DFT results

With DFT-PBEsol, we obtain for the (110) surface plane of InSb (indium(III) antimonide) (film 11.7 angstroms in thickness) an ionization potential (IP) of 4.45 eV. In the lab, it shows an ionisation energy of 4.77 eV (single crystal, (110) face, 300 K, p-type, 5e14 cm-3, photoelectric emission).
With PET-OMat-S (machine-learned potential), we obtain for a neutral Sn interstitial in Sn2CGe (P-4m2) (32-atom cell, from the pure elements) a defect formation enthalpy ΔH_f of 2.05 eV.
Calculations on KCl (potassium chloride) with DFT-PBE yield an ε(0) of 5.5. In experiments on it, the static permittivity is 4.64 (302.5 K, at 1 MHz).
With DFT-PBEsol, we obtain for the (10-10) surface plane of Pd2Si (palladium silicide) (P-62m, #189) (film 5.6 angstroms in thickness) a surface energy γ of 1.76 J/m^2.
Calculations on CuMnSe2 (R-3m) with DFT-PBE yield a net magnetization of 1.00 μB/atom.
Calculations on an AgSe(110) slab (F-43m, #216) (film 14.8 angstroms in thickness) with revPBE+D3(BJ) yield a work function of 5.77 eV.
Calculations on an atomically thin sheet of Sn4SeS7 (P3m1, #156) (2 layers thick) with PBE+D3 (remark: doubtful) yield an EA of 5.30 eV.
Calculations on a rutile titania(110) slab (P42/mnm, #136) (film 12.9 angstroms in thickness) with PW91 yield an EA of 5.13 eV. Measurements on TiO2 (rutile, P42/mnm) find an electron affinity of 4 eV.